Simulation summary

amorphous InGaZnO4 (cooled at 3 K/ps), O atom (bonded to 1 In, 2 Ga and 1 Zn; to 1 In, 1 Ga and 1 Zn without the defect; 3.55 Å from the defect) at an O vacancy (charge 0; the missing O was bonded to 1 In, 1 Ga and 2 Zn; nearest metals Zn at 1.4 Å, Zn at 1.7 Å, In at 2.3 Å, Ga at 2.7 Å and Ga at 3.1 Å) by HSE06 on r2SCAN geometries (remark: such values missed their lab check; a learned potential made the glass; includes a lasting rearrangement of the glass) -> quadrupole coupling C_Q of ¹⁷O -2.60 MHz
amorphous InZnO_x (In/Zn = 1/1), O atom (bonded to 3 In and 1 Zn; 2.08 Å from the defect) at interstitial H (charge -1; as a hydroxyl; nearest metals Zn at 2.7 Å, In at 2.7 Å, In at 2.8 Å, Zn at 2.8 Å and In at 3.0 Å) by HSE06 on r2SCAN geometries (remark: such values missed their lab check; a learned potential made the glass; it may ionize in a larger cell; metals trap two of the electrons, and in HSE06 such forms are almost never as stable as charge +1; includes a lasting rearrangement of the glass) -> quadrupole coupling C_Q of ¹⁷O 1.99 MHz
amorphous In-Ga-Zn oxide (In:Ga:Zn = 1:3:2), O atom (bonded to 1 In and 2 Ga at 1.82 to 2.14 Å) (the lower in coupling of 2 such), defect-free, quenched sample 4 by r2SCAN with semicore states (remark: such values missed their lab check; a learned potential made the glass; the sign means little, as η is near 1) -> quadrupole coupling C_Q of ¹⁷O 3.96 MHz
amorphous indium gallium zinc oxide with an atomic ratio of In:Ga:Zn = 5:1:3, O atom (bonded to 1 Ga and 3 Zn; to 1 Ga and 2 Zn without the defect; 3.25 Å from the defect) at interstitial H (charge -1; as a hydroxyl; nearest metals Zn at 2.5 Å, Zn at 2.6 Å, Zn at 2.6 Å, In at 2.9 Å and In at 2.9 Å) by HSE06 on r2SCAN geometries (remark: such values missed their lab check; a learned potential made the glass; metals trap two of the electrons, and in HSE06 such forms are almost never as stable as charge +1; includes a lasting rearrangement of the glass) -> quadrupole coupling C_Q of ¹⁷O 3.36 MHz
amorphous InGaO_x (In/Ga = 1/2), O atom (bonded to 3 Ga at 1.88 to 1.96 Å), no defects, quench #1 by r²SCAN (remark: such values missed their lab check; a learned potential made the glass) -> quadrupole coupling C_Q of ¹⁷O 6.12 MHz, field-gradient asymmetry η 0.36
amorphous indium gallium zinc oxide with an atomic ratio of In:Ga:Zn = 2:2:1, O atom (bonded to 2 In, 1 Ga and 1 Zn at 1.88 to 2.36 Å), no defects, quench #5 by HSE06 on r2SCAN geometries (remark: such values missed their lab check; a learned potential made the glass; the sign means little, as η is near 1) -> quadrupole coupling C_Q of ¹⁷O -2.21 MHz
amorphous InGaO_x (In/Ga = 1/1), O atom (bonded to 3 In and 1 Ga; to 2 In and 1 Ga without the defect; 3.36 Å from the defect) at an O vacancy holding two H (charge +2; as one H on metal and a hydroxyl; the missing O was bonded to 2 In and 1 Ga; nearest metals Ga at 1.9 Å, In at 2.3 Å, In at 2.3 Å, Ga at 3.6 Å and In at 3.7 Å) by LAK on r2SCAN geometries (remark: such values missed their lab check; a learned potential made the glass) -> quadrupole coupling C_Q of ¹⁷O -1.72 MHz
amorphous indium gallium zinc oxide with an atomic ratio of In:Ga:Zn = 1:2:1, O atom (bonded to 1 In, 2 Ga and 1 Zn; 3.33 Å from the defect) at an O vacancy (charge 0; the missing O was bonded to 1 In and 2 Ga; nearest metals In at 1.6 Å, Ga at 1.7 Å, Ga at 2.9 Å, In at 3.1 Å and Zn at 3.4 Å) by LAK on r2SCAN geometries (remark: such values missed their lab check; a learned potential made the glass; includes a lasting rearrangement of the glass) -> quadrupole coupling C_Q of ¹⁷O -1.75 MHz